{"formula": "reaction Mo((CH3)3CN)2(N(CH3)2)2* → Mo((CH3)3CN)2(CH3NCH2)(N(CH3)2)* + H* on Mo(110) precovered with 4.6 O per nm²", "case": "1.75 nm² cell", "xc": "r2SCAN+rVV10//rev-vdW-DF2", "remark": "the same calculation in rev-vdW-DF2 missed its lab check on clean surfaces' barriers", "reaction barrier measured from the adsorbed reactant [eV]": 0.48, "apparent activation energy relative to the gas-phase reactant [eV]": -4.23, "transition-state energy relative to that on the clean surface, both referenced to the gas phase [eV]": 0.59}
{"formula": "α-cristobalite SiO2(101) with 4.9 single silanols per nm²", "case": "etch step (*O)3SiF + HF(g) + H2O(g) → (*O)2SiF2 + *OH + H2O(g) (HF breaking the Si-O back bond, with H2O as the proton's relay), 1.63 nm² cell", "xc": "r2SCAN+rVV10", "remark": "this method missed its lab check on barriers; a better way to the gas may need less; a lower path may exist", "overall energy barrier, desorption included (largest energy rise from any state to any later state) [eV]": 1.41}